DFT results

Mg on Ga's site with added H near the interface of amorphous SiO2 on amorphous InGaZnO4 (2.7 Å into the amorphous InGaZnO4 from interface 1) was studied in TASK (remark: one site in one model; one charge is only metastable; the glass itself may hold the carrier; involves a charge at which the stack's own anions bond to each other; the same calculation in HSE06 missed its lab check), where its transition level above valence band of amorphous InGaZnO4 (+2/+1) equals -0.06 eV and its transition level above valence band of amorphous InGaZnO4 (+2/0) equals -0.27 eV.